DFT results

| compound | theory | remark | result |
|---|---|---|---|
| K/AlGaSb₂(110) stack | r2SCAN with HSE06 band edges | this method failed a lab check: a barrier's change between two contacts on one III–V crystal; this method failed a lab check: a barrier's change between two nitrides or other such compounds on Si or Ge | n-type Schottky barrier 0.24 eV; p-type Schottky barrier 0.61 eV |
| P63/mmc V2AlC(0001) on Cmcm ZrSi2(021) | r2SCAN+rVV10 | - | separation work 4.51 J/m^2; shortest nearest-neighbor distance across the interface 2.33 Å; Φ(film) − Φ(substrate) 0.16 eV |
| crystalline Ta₃ZrN₄/a-HfO₂, with 7 O/nm² at the interface | DFT (r2SCAN) | a learned potential made the glass | work function of the separated electrode 5.147 eV |
| amorphous SiO2/largely crystalline HfO2 with an oxide layer of 50% P and 50% V, at 10.9×10¹⁴ cations/cm² | DFT (r2SCAN) | a learned potential made the glass; this method failed its lab check | Δt (thickness added to the stack) 5.619 Å; E_form per cation w.r.t. crystalline oxide -0.358 eV |
| Ir(001) coating on Ti-terminated Ti₂SnC(0001) | r2SCAN+rVV10 | - | vertical distance across the interface 2.04 Å |
| monoclinic Ta₂O₅(100) grown on orthorhombic Gd₃GaO₆(110) | r2SCAN+rVV10 | - | separation work 1.14 J/m^2; shortest nearest-neighbor distance across the interface 2.02 Å; interface dipole potential step ΔV 1.44 eV |
| CuZn(110) on TaN-ended Ta2N(11−21) (ε-Fe2N structure) | r2SCAN+rVV10 | - | ideal work of separation (W_sep) 3.07 J/m^2; W_adh (upper limit 2 × metal surface energy) 3.07 J/m^2; contact angle 25 °; vertical distance across the interface 2.14 Å |
| inverse perovskite Ti₃AlN(100) grown on cubic Ti₂C(100) | r2SCAN+rVV10 | - | separation work 4.46 J/m^2; shortest nearest-neighbor distance across the interface 2.00 Å; Φ(film) − Φ(substrate) 0.04 eV |
| F-43m GaP(100) on C2/c BiO2(100) | r2SCAN+rVV10 | - | separation work 4.54 J/m^2; shortest nearest-neighbor distance across the interface 1.52 Å; interface dipole potential step ΔV 0.61 eV |
| body-centered cubic Ag₃PO₄(100) grown on t-ZrO₂(001) | r2SCAN+rVV10 | - | separation work 1.18 J/m^2; shortest nearest-neighbor distance across the interface 2.22 Å; interface dipole potential step ΔV -0.65 eV |
| tetragonal ZnSnP₂(110) grown on tetragonal Ga₂AsP(112) [zincblende (110)], fit 3 | r2SCAN+rVV10 | - | separation work 1.90 J/m^2; distance between the closest film and substrate atoms 2.34 Å; interfacial dipole shift 0.00 eV |
| Pm-3m TiRu(110) on R-3c LaAlO3(11-20) | r2SCAN+rVV10 | this method failed a lab check: work of separation | separation work 2.36 J/m^2 |
| Pmmn Cu3Al(001) on I-42d ZnGeP2(110) | r2SCAN+rVV10 | - | shortest nearest-neighbor distance across the interface 2.21 Å; interface dipole potential step ΔV -0.17 eV |
| orthorhombic Ag₂SeO₄(001) on a SiC(111)B (F4̄3m) substrate | r2SCAN+rVV10 with HSE06 band edges | - | VBO (film relative to the substrate) 0.04 eV; CBO (film relative to the substrate) -0.14 eV |
| F-43m BeTe(110) on I-42d CuAlSe2(110) | r2SCAN+rVV10 | - | VBO (film relative to the substrate) 0.19 eV |
| Sn(100) on Mo2N(101) (anti-anatase structure) | r2SCAN+rVV10 | - | ideal work of separation (W_sep) 2.16 J/m^2; W_adh (upper limit 2 × metal surface energy) 1.19 J/m^2; contact angle 0 °; vertical distance across the interface 1.87 Å |
| CsCl-type TiTc(110) grown on monoclinic Cu₂GeS₃(010) | r2SCAN+rVV10 | this method failed a lab check: work of separation | separation work 3.12 J/m^2 |
| D8m W₅Si₃(110) grown on hexagonal Cr₂AlC(0001) | r2SCAN+rVV10 | - | separation work 5.55 J/m^2; shortest nearest-neighbor distance across the interface 2.49 Å; Φ(film) − Φ(substrate) -0.09 eV |
| 4H-SiC channel with an a-ZnZrO₃ dielectric | r2SCAN with hybrid band edges | a learned potential made the glass | valence band offset (VBO, barrier for holes) 1.808 eV |
| crystalline ScWN₂/a-HfO₂, with 4.5 O/nm² at the interface | r2SCAN with HSE06 band edges | a learned potential made the glass; doubtful | p-type Schottky barrier 3.473 eV |
| Nb₃In/c-BN(110) stack | r2SCAN with HSE06 band edges | this method failed its lab check | n-type Schottky barrier 2.83 eV; p-type Schottky barrier 2.95 eV |
| TiN(001) on RhSi(001) (FeSi structure) | r2SCAN+rVV10 | - | ideal work of separation (W_sep) 1.76 J/m^2; W_adh (upper limit 2 × metal surface energy) 1.76 J/m^2; contact angle 91 °; vertical distance across the interface 2.11 Å |
| tetragonal GeO₂(110) grown on orthorhombic LaLuO₃(001) | r2SCAN+rVV10 | - | separation work 2.64 J/m^2; shortest nearest-neighbor distance across the interface 1.80 Å; interface dipole potential step ΔV 2.76 eV |
| Pt₃Si/GaN(0001̄) stack | DFT (r2SCAN) | - | interfacial energy γ 1.22 J/m^2 |
| L12 TmIn₃(110) grown on orthorhombic perovskite NdGaO₃(001) | r2SCAN+rVV10 | this method failed a lab check: work of separation | separation work 1.81 J/m^2 |
| Pd(001) coating on KCl(001) | r2SCAN+rVV10 with HSE06 band edges | - | n-type Schottky barrier 2.78 eV |
| tetragonal AlInP₂(100) [zincblende (110)] on a tetragonal Si₃Ge(112) [diamond structure (110)] substrate, fit 2 | r2SCAN+rVV10 with HSE06 band edges | not checked against measurements | VBO (film relative to the substrate) -0.86 eV; CBO (film relative to the substrate) 0.50 eV |
| ZrNCl on phosphorene | r2SCAN+rVV10 with HSE06 band edges | this method failed a lab check: barrier for holes | VBO (bottom layer relative to the top layer) 2.026 eV |
| crystalline Nb3AlN4 on amorphous Al2O3 | r2SCAN with HSE06 band edges | a learned potential made the glass; doubtful | p-type Schottky barrier 4.019 eV |
| Os(0001) on Ni2B(112) (CuAl2 structure) | r2SCAN+rVV10 | - | ideal work of separation (W_sep) 4.86 J/m^2; W_adh (upper limit 2 × metal surface energy) 4.86 J/m^2; contact angle 71 °; vertical distance across the interface 1.81 Å |
| chalcopyrite-type ZnSnSb₂(110) on a zinc-blende AgI(110) substrate | r2SCAN+rVV10 | not checked against measurements | VBO (film relative to the substrate) 0.88 eV; CBO (film relative to the substrate) -0.62 eV |
| amorphous Dy0.8Hf0.2O1.6 on monolayer WSe2 | DFT (r2SCAN) | a learned potential made the glass; this method failed its lab check | volumetric mass density of the gate dielectric 8.537 g/cm3; electronic dielectric constant of the gate insulator 3.921 |